{"compound": "ordered Mg₀.₅Zn₀.₅GeO₃", "space_group": "R3, No. 146", "method": "revPBE", "remark": "doubtful", "harmonic average of the effective mass of holes over crystal directions [m0]": 2.886}
{"compound": "ordered AlP₀.₅As₀.₅", "space_group": "R3m, No. 160", "method": "PBEsol", "harmonic average of the effective mass of holes over crystal directions [m0]": 0.279, "G_H [GPa]": 42.50, "aggregate Young's modulus Y (VRH) [GPa]": 108.2, "elastic stiffness c11 [GPa]": 144.3, "elastic stiffness c12 [GPa]": 51.25}
{"compound": "CaMg₂Sb₂", "space_group": "P3̄m1, No. 164", "method": "r²SCAN", "harmonic average of the effective mass of holes over crystal directions [m0]": 0.253, "G_H [GPa]": 29.33, "aggregate Young's modulus Y (VRH) [GPa]": 71.84, "elastic stiffness c11 [GPa]": 86.72, "elastic stiffness c12 [GPa]": 29.26}
{"compound": "LaScInN₃", "space_group": "Imm2, No. 44", "method": "AM05", "remark": "doubtful: the gap is so narrow that the bands may be inverted", "harmonic average of the effective mass of holes over crystal directions [m0]": 0.620}
{"compound": "ordered InSe₀.₇₅S₀.₂₅", "space_group": "R3m, No. 160", "system": "-1.6% equibiaxial strain in (0001)", "method": "r²SCAN+D3(BJ)", "harmonic average of the effective mass of holes over crystal directions [m0]": 0.232}
{"compound": "CdZnNb₂S₇", "space_group": "C2, No. 5", "method": "PBEsol", "harmonic average of the effective mass of holes over crystal directions [m0]": 0.491}
{"compound": "Sr2HfTiO6", "space_group": "P4/mmm", "system": "+3% biaxial strain in the (110) plane", "method": "PBEsol", "remark": "doubtful", "harmonic average of the effective mass of holes over crystal directions [m0]": 1.310}
{"compound": "In₂GaAl₃N₆", "space_group": "Cm, No. 8", "system": "-1.2% equibiaxial strain in (001)", "method": "PBE+D4", "remark": "doubtful", "harmonic average of the effective mass of holes over crystal directions [m0]": 1.096}
{"compound": "In₃V₃N₈", "space_group": "Pm, No. 6", "system": "+1.2% equibiaxial strain in (001)", "method": "LDA", "remark": "doubtful", "harmonic average of the effective mass of holes over crystal directions [m0]": 1.586}
{"compound": "ordered PbS₀.₂₅Se₀.₅Te₀.₂₅", "space_group": "R3m, No. 160", "system": "(0001) plane strained biaxially by +1%, remaining dimensions unchanged", "method": "PBE", "remark": "doubtful", "harmonic average of the effective mass of holes over crystal directions [m0]": 0.150}
{"compound": "Ba₃ZrTi₂O₉", "space_group": "P4/mmm, No. 123", "system": "[100], [001] shear strain component = +1.5%", "method": "r²SCAN", "remark": "doubtful", "harmonic average of the effective mass of holes over crystal directions [m0]": 1.331}
{"compound": "GaAl5As6", "space_group": "P3m1", "method": "PBEsol", "harmonic average of the effective mass of holes over crystal directions [m0]": 0.200}
{"compound": "ordered Sn₀.₅Si₀.₅S₂", "space_group": "P2/m, No. 10", "method": "LDA", "harmonic average of the effective mass of holes over crystal directions [m0]": 0.630}
{"compound": "ordered LiGa₀.₅Al₀.₅O₂", "space_group": "C2/m, No. 12", "method": "PBE", "remark": "doubtful", "harmonic average of the effective mass of holes over crystal directions [m0]": 1.171}
{"compound": "15R-SiC", "space_group": "R3m", "system": "+2.4% biaxial strain in the (0001) plane, other dimensions held", "method": "LDA", "harmonic average of the effective mass of holes over crystal directions [m0]": 0.532, "measured": "SiC (6H, P63mc): hole mass = 1 m_e (p-type, Hall measurements)"}
{"compound": "Bi₃SbSe₃Te₃", "space_group": "R3m, No. 160", "method": "r²SCAN+D4", "harmonic average of the effective mass of holes over crystal directions [m0]": 0.440}
{"compound": "Li₂MgSi₂O₆", "space_group": "R3̄, No. 148", "system": "at a pressure of 3 GPa", "method": "PBE", "harmonic average of the effective mass of holes over crystal directions [m0]": 2.610}
{"compound": "PbFCl-type BaFI", "system": "uniaxial strain ε = -1.5% along [110]", "method": "PBE", "remark": "doubtful", "harmonic average of the effective mass of holes over crystal directions [m0]": 1.014}
{"compound": "ordered Ga₀.₆₂₅Al₀.₃₇₅Se", "space_group": "P3m1, No. 156", "system": "(0001) plane strained biaxially by +2%, remaining dimensions unchanged", "method": "PBEsol+D3(BJ)", "harmonic average of the effective mass of holes over crystal directions [m0]": 0.311}
{"compound": "Ga2PAs", "space_group": "Pmn21", "method": "PBEsol", "harmonic average of the effective mass of holes over crystal directions [m0]": 0.151}
{"compound": "GeF₂ (germanium difluoride)", "space_group": "P2₁2₁2₁, No. 19", "method": "LDA", "harmonic average of the effective mass of holes over crystal directions [m0]": 2.893}
{"compound": "ZrGeSi₂O₈", "space_group": "P3m1, No. 156", "method": "PBEsol", "harmonic average of the effective mass of holes over crystal directions [m0]": 2.052}
{"compound": "Al8Se5S3", "space_group": "Pm", "system": "+2.4% biaxial strain in the (001) plane", "method": "PBE+D3(BJ)", "harmonic average of the effective mass of holes over crystal directions [m0]": 0.465, "strain energy E_s [meV per atom]": 9.578, "mean in-plane stress σ_∥ (positive = tensile) [GPa]": 2.625}
{"compound": "ordered Ge₀.₃Si₀.₇", "space_group": "Imm2, No. 44", "system": "+1.5% equibiaxial strain in (001)", "method": "r²SCAN", "harmonic average of the effective mass of holes over crystal directions [m0]": 0.174, "strain energy E_s [meV per atom]": 4.922, "mean in-plane stress σ_∥ (positive = tensile) [GPa]": 2.467}
{"compound": "ZrGeO₄ (zirconium germanate)", "space_group": "I4̄m2, No. 119", "method": "PBEsol", "remark": "doubtful", "harmonic average of the effective mass of holes over crystal directions [m0]": 5.491}
{"compound": "YScO3", "space_group": "P63/mmc", "method": "PBE", "remark": "doubtful", "harmonic average of the effective mass of holes over crystal directions [m0]": 1.401}
{"compound": "GeSi3", "space_group": "Cm", "system": "+2% uniaxial strain along [001]", "method": "GFN1-xTB (tight binding)", "remark": "doubtful: the gap is so narrow that the bands may be inverted", "harmonic average of the effective mass of holes over crystal directions [m0]": 0.400}
{"compound": "Li₂TaPO₆", "space_group": "R3, No. 146", "method": "TPSS", "harmonic average of the effective mass of holes over crystal directions [m0]": 2.259}
{"compound": "ordered In₀.₅GaAl₀.₅O₃", "space_group": "Cm, No. 8", "system": "-0.8% equibiaxial strain in (001)", "method": "PBE+D4", "harmonic average of the effective mass of holes over crystal directions [m0]": 5.211}
{"compound": "zinc-blende GaN", "space_group": "F-43m", "method": "PBEsol", "harmonic average of the effective mass of holes over crystal directions [m0]": 0.353, "measured": "GaN (wurtzite, P63mc): hole mass = 0.8 m_e"}
{"compound": "Ge₃Hf₃N₈", "space_group": "P6̄, No. 174", "method": "PBEsol", "harmonic average of the effective mass of holes over crystal directions [m0]": 1.294}
{"compound": "alpha-Zn3P2", "space_group": "P42/nmc", "method": "PBE", "harmonic average of the effective mass of holes over crystal directions [m0]": 0.195}